First-principles data

Formula & Symmetry & Method & Volume [Å³ per atom] \\
\hline
La4ZrN5 & C2/m & r²SCAN & 17.0 \\